First-principles data

Q: What does PBEsol on HSE06 geometries give for a regular As-As bond with added 2 H (charge +2; 1.1 Å into the In0.5Ga0.5As from the interface; nearest its centre are H at 1.2 Å, As at 1.9 Å and H at 1.9 Å) in a stack of Al₂O₃ on the As-terminated In₀.₅Ga₀.₅As(001) surface (remark: atoms' shifts narrowly missed their lab check; one small model of the interface; the alloy is an ordered stand-in; atoms move off their sites)?
A: The initial-state As 3d binding-energy shift caused by the defect (one atom 1.9 Å from the defect's centre) is 1.02 eV, the initial-state As 3d binding-energy shift caused by the defect (one atom 2.5 Å from the defect's centre) is 0.39 eV, the initial-state In 3d binding-energy shift caused by the defect (one atom 2.9 Å from the defect's centre) is 0.65 eV, the initial-state Ga 2p binding-energy shift caused by the defect (one atom 3.0 Å from the defect's centre) is 0.48 eV, the initial-state O 1s binding-energy shift caused by the defect (one atom 3.1 Å from the defect's centre) is 0.69 eV and the initial-state Al 2p binding-energy shift caused by the defect (one atom 3.3 Å from the defect's centre) is 0.58 eV.